compound; space group; system; method; result
monoclinic InRb2Ge4As7; Cm; -; r2SCAN; "ρ_calc 4.54 g/cm³; energy above the convex hull of competing phases 38 meV atom⁻¹; crystal binding energy relative to isolated atoms 3.09 eV/atom"
cubic ErHo6S8; Fm-3m; -; r2SCAN; bulk modulus B 91 GPa
BaCu2Te2; Pnma; -; HSE06; computed lowest direct bandgap 1.28 eV
rhombohedral InY3O6; R-3; -; r2SCAN; "G-modulus 62 GPa; Young's modulus 163 GPa"
monoclinic WAlO4; C2/m; -; r2SCAN+U with the gap of HSE06, with independent particles; "imaginary refractive index k of the film at 365 nm 0.04; film refractive index at 365 nm 2.89"
tetragonal ReTa2B2; P4/mbm; -; r2SCAN; "ρ_calc 15.89 g/cm³; energy above the convex hull of competing phases -37 meV atom⁻¹; crystal binding energy relative to isolated atoms 7.94 eV/atom; N(E_F) 0.30 per eV per atom"
grossite (Al4CaO7); -; temperature: 300, mass of: Ca, mass: 112.4; Boltzmann equation in r2SCAN, with Ca's mass set to 112.4; "relative coherence contribution to the lattice thermal conductivity at 300 K (BTE, r2SCAN, one element's mass changed) 7.48 %; relative weight of four-phonon processes in the scattering of heat-conducting phonons at 300 K after changing the mass of one atomic species (r2SCAN Boltzmann transport) 5.6 %; mean free path Λ_50 at which the normalized cumulative κ_lat reaches 0.5 (r²SCAN BTE, one element's mass modified, T = 300 K) 36.4 nm; lattice thermal conductivity along the a axis at 300 K from the Boltzmann transport equation in r2SCAN with the atomic mass of one element changed 6.73 W m⁻¹ K⁻¹; b-axis lattice thermal conductivity at 300 K (BTE, r2SCAN) with the atomic mass of one element changed 6.69 W m⁻¹ K⁻¹; c-axis lattice thermal conductivity at 300 K from the Boltzmann transport equation in r2SCAN with the atomic mass of one element altered 9.42 W m⁻¹ K⁻¹"
Cs2ZrW3O12; C2; -; r2SCAN+rVV10; magnetic moment per atom 0.00 μ_B/atom
cubic ordered Cu3Ta0.5Nb0.5Se4; F-43m; -; r2SCAN; "G-modulus 25 GPa; Young's modulus 61 GPa"
hexagonal Ni3NaS3; P63/m; -; r2SCAN+rVV10, from the Fermi surface; mean plasma frequency 2.59 eV
monoclinic IrInO4; P21/c; -; r2SCAN; "ρ_calc 8.74 g/cm³; energy above the convex hull of competing phases 24 meV atom⁻¹; crystal binding energy relative to isolated atoms 4.70 eV/atom; N(E_F) 0.16 per eV per atom"
hexagonal CuRhSr2; P63/mmc; -; vdW-DF3-opt2; mean atomic volume 30.2 Å³ per atom
orthorhombic Ti4CN; Imma; -; r2SCAN; "rms Fermi velocity 2.87 10⁵ m/s; plasma frequency along the a axis 2.82 eV; plasma frequency ω_p along b 2.78 eV; ħω_p,c 2.74 eV"
tetragonal TiThO4; I41/amd; -; HSE06, with a core hole; spread of O 1s binding energies across sites (HSE06) 0.00 eV
orthorhombic Cd5Ca2; Ibam; -; r2SCAN; mean atomic volume 25.2 Å³ per atom
cubic Al16Ru7Zr6; Fm-3m; (311)-oriented surface; r2SCAN; surface energy σ 2.04 J m-2
orthorhombic Cu2GeSeS2; Imm2; -; r2SCAN; mean atomic volume 19.3 Å³ per atom
cubic Ru4Ti3Si; Im-3m; -; r2SCAN; "rms Fermi velocity 7.01 10⁵ m/s; plasma frequency along the a axis 3.10 eV; plasma frequency ω_p along b 3.10 eV; ħω_p,c 3.10 eV"
SrAg2Si2; I4/mmm; (103) surface; r2SCAN; surface energy σ 1.01 J m-2
monoclinic Sn2Ba3P4; P21/c; -; strained cells' levels (r2SCAN, without spin-orbit coupling); DP constant for holes 1.6 eV
chalcopyrite SnMgP2; -; temperature: 300, mass of: Mg, mass: 112.4; Boltzmann equation in r2SCAN, with Mg's mass set to 112.4; "average lattice thermal conductivity at 300 K (BTE, r2SCAN) with the atomic mass of one element changed 25.24 W m⁻¹ K⁻¹; lattice thermal conductivity along the most conductive direction at 300 K (BTE, r2SCAN, atomic mass of one element changed) 26.67 W m⁻¹ K⁻¹; lattice thermal conductivity along the least conductive direction at 300 K (BTE, r2SCAN, one element's atomic mass modified) 24.52 W m⁻¹ K⁻¹; κ_L,max/κ_L,min at 300 K (r²SCAN, BTE, mass of one element modified) 1.09; direction-averaged κ_L at 300 K without isotope scattering (r2SCAN phonon BTE, modified atomic mass for one element) 28.11 W m⁻¹ K⁻¹; mean relative phonon linewidth at 300 K (BTE, r2SCAN, one element's mass changed) 0.38 %"
chalcopyrite MgSnAs2; I-42d; -; DD-r2SCANH with spin-orbit coupling; computed band-gap energy 1.34 eV
rhombohedral SnCa3Se4; R-3m; -; optB86b-vdW; mean atomic volume 26.3 Å³ per atom
trigonal V2Sc4O9; P-3c1; temperature: 300, grain: 50; Boltzmann equation in PET-OMat, on a structure that the potential relaxed and DFT didn't; "mean relative phonon linewidth at 300 K (BTE, machine-learning potential) 1.95 %; coherence fraction κ_C/κ_L at 300 K (MLIP, BTE) 10.90 %; relative weight of the four-phonon channel in the scattering of phonons that carry heat, from MLIP-based Boltzmann transport at 300 K 4.4 %; MLIP-BTE mean free path Λ_50 at 50% thermal conductivity accumulation at 300 K 25.8 nm"